DFT results

- W (Im-3m), Rh replacing W at the peak of the γ-surface path for a 1/2[1-11] displacement on (110): PBEsol on r2SCAN geometries (remark: not checked against measurements) ΔE<sub>seg</sub> (site adjacent to the fault plane, nearest position, negative = segregation favored) -1.012 eV
- AlN (P63mc), Be on Al's site at the I2 stacking fault on (0001), charge -1: r2SCAN (remark: not checked against measurements) dopant segregation energy at the site closest to the fault plane, taken from the side of the polar fault with the lower dopant energy, negative values meaning segregation is favored 0.312 eV, dopant segregation energy at the most favorable site near the fault, taken from the side of the polar fault with the lower dopant energy, negative values meaning segregation is favored 0.052 eV
- GaP (F-43m), substitutional Zr on the Ga site at the (111) intrinsic stacking fault, in the q = +1 charge state: r2SCAN (VASP) (remark: not checked against measurements; uncertain by about 0.005 eV from the potential step across the fault) dopant segregation energy at the site closest to the fault plane, taken from the side of the polar fault with the lower dopant energy, negative values meaning segregation is favored -0.151 eV
- Au (Fm-3m), Y replacing Au at the peak of the γ-surface path for a 1/6[11-2] displacement on (111): PBEsol on r2SCAN geometries (remark: not checked against measurements) ΔE<sub>seg</sub> (site adjacent to the fault plane, nearest position, negative = segregation favored) -0.074 eV